compound; symmetry; system; functional; remark; relative energy of the site in a cubic-stacked layer 0.9 Å from the fault centre towards the anion-terminated face [eV]; site energy ΔE in a hexagonal (h) stacking environment, 1.6 Å from the centre of the planar defect towards the cation-terminated face [eV]
SiC (carborundum); P6_3mc; substitutional Ge on the Si site at the (3,1) single Shockley stacking fault on the (0001) plane, 4H polytype, Zhdanov notation read toward the Si face, charge state 0, relative to the same defect at the bulk h site; HSE06 on r2SCAN geometries (VASP); not checked against measurements; 0.019; 0.001